Calculated properties

Mn4(P4O13)(PO4)(P2O7) [P-1] by r2SCAN+U -> elastic constant (C24) 6.1 GPa, elastic constant (C25) -2.1 GPa, elastic constant (C26) 12.3 GPa, elastic constant (C34) 20.8 GPa, elastic constant (C35) 12.5 GPa, elastic constant (C36) 10.0 GPa
CaZrSb2 [R-3m] by HSE06 -> calculated band gap with spin-orbit coupling 0.00 eV
Ta2Mo5 [R-3m] by r²SCAN -> states at Fermi level with spin-orbit coupling 0.44 per eV per atom
orthorhombic BaSrCu3CmO7 [Pmm2, orthorhombic] by r2SCAN+U -> electrons per atom (filled shells, Ba 5p) 5.9, band centre from the Fermi level (filled shells, Ba 5p) -11.04 eV, electrons per atom (filled shells, Cu 3d) 9.2, band centre from the Fermi level (filled shells, Cu 3d) -4.04 eV, electrons per atom (filled shells, Cm 6d) 1.3, band centre from the Fermi level (filled shells, Cm 6d) -3.86 eV
monoclinic La3RhPt [P21/m, monoclinic] by r²SCAN -> absorption of a small sphere in water (400 to 700 nm) 18 μm²/μm³, absorption of a small sphere in water (700 to 1350 nm) 5.4 μm²/μm³
CuPt-ordered InSb0.5As0.5 [R3m, rhombohedral] by r2SCAN+rVV10 -> states at the Fermi level 0.011 per eV per atom
NaAc3Co2O9 [P321] by r2SCAN+U shifted to the HSE06 gap -> refractive index at 589 nm (across c) 2.72, refractive index at 589 nm (along c) 2.69
tetragonal Rb2EuMgBi2 [P-4m2, tetragonal] by r2SCAN+rVV10 -> quadrupole coupling size (Eu) 48.3 MHz, highest NQR line (Eu) 14.5 MHz, field gradient Vzz (Mg) 0.75 ×10²¹ V/m², field gradient's asymmetry (Mg) 0.00, quadrupole coupling size (Mg) 3.62 MHz, highest NQR line (Mg) 1.09 MHz
monoclinic BaLa5S6 [C2/m, monoclinic] by r2SCAN+rVV10 -> plasma frequency 4.57 eV, rms Fermi velocity 6.54 ×10⁵ m/s, resistivity times mean free path 16.0 ×10⁻¹⁶ Ω m², lowest plasma frequency 4.42 eV, highest plasma frequency 4.77 eV, resistivity times mean free path along best axis 14.7 ×10⁻¹⁶ Ω m²
tetragonal BaAgTe2 [P4/nmm, tetragonal] by r2SCAN+rVV10 -> reflectance (450 nm) 29 %, reflectance (550 nm) 19 %, reflectance (633 nm) 13 %, reflectance (650 nm) 13 %
tetragonal HfTi2V [P4/mmm, tetragonal] by r²SCAN -> mean interband ε2 from 800 to 2500 nm 35
Ba2PdTaO6 [Fm-3m] by r²SCAN -> net moment 0.00 μB per atom
orthorhombic V3Ni2Rh3 [Immm, orthorhombic] by r²SCAN -> net moment 0.00 μB per atom
trigonal Y4Bi2S9 [P-3c1, trigonal] by r2SCAN+rVV10 -> electrons per atom (filled shells, Y 4d) 1.7, electrons per atom (filled shells, Bi 6s) 2.0, band centre from the valence band top (filled shells, Bi 6s) -9.82 eV, electrons per atom (filled shells, Bi 6p) 2.1, electrons per atom (filled shells, S 3p) 4.8, band centre from the valence band top (filled shells, S 3p) -2.08 eV
monoclinic Sc4In5Al2 [P2/m, monoclinic] by r²SCAN (remark: metallic, and in good metals electrons carry most of the heat) -> bulk over shear modulus 1.57, longitudinal sound speed 4.92 km/s, transverse sound speed 2.89 km/s, mean sound speed 3.20 km/s, Debye temperature 342 K, minimum lattice thermal conductivity 0.77 W/(m K)
tetragonal Hf3Pd2Zn [P4mm, tetragonal] by r²SCAN -> plasma frequency 3.17 eV, rms Fermi velocity 3.61 ×10⁵ m/s, resistivity times mean free path 19.3 ×10⁻¹⁶ Ω m², lowest plasma frequency 2.29 eV, highest plasma frequency 3.53 eV, resistivity times mean free path along best axis 16.1 ×10⁻¹⁶ Ω m²
monoclinic Mg2Ag2Ga [C2/m, monoclinic] by r²SCAN -> permittivity at 633 nm (ε1) -15, permittivity at 633 nm (ε2) 25
tetragonal Sc2Rh3In [P4/mmm, tetragonal] by r²SCAN -> permittivity at 633 nm (ε1) -2.1, permittivity at 633 nm (ε2) 14
monoclinic C20H32O6 [C2, monoclinic] by r2SCAN+rVV10 -> hole mass (at 2° from a) 5.6 m_e, hole mass (at 2° from the normal to the ab plane) 21 m_e, hole mass (along b) 32 m_e
monoclinic Sc2ZrNbN4 [P2/m, monoclinic] by r²SCAN -> reflectance (450 nm) 21 %, reflectance (550 nm) 64 %, reflectance (633 nm) 75 %, reflectance (650 nm) 76 %
monoclinic Hf2RhAu [C2/m, monoclinic] by r²SCAN -> nearest neighbours (Hf–Rh) 2.70 Å, nearest neighbours (Hf–Au) 2.83 Å
tetragonal YRu4Sn6 [I-42m, tetragonal] by r²SCAN -> interband ε2 (0.5 eV) 24, interband ε2 (0.75 eV) 11, interband ε2 (1 eV) 14, interband ε2 (1.25 eV) 19, interband ε2 (1.5 eV) 18, interband ε2 (2 eV) 14
cubic NaTl2RhCl6 [Fm-3m, cubic] by r2SCAN+rVV10 shifted to the HSE06 gap -> refractive index at long wavelengths 2.02, electronic permittivity 4.07, refractive index at 589 nm 2.08, Abbe number 22, onset of direct absorption at 1 per μm 3.18 eV, calculated onset above band gap 0.27 eV
orthorhombic Sc2Pd2Al [Immm, orthorhombic] by r²SCAN -> mean Bader charge (Sc) 1.58 e, mean Bader charge (Pd) -2.03 e, mean Bader charge (Al) 0.91 e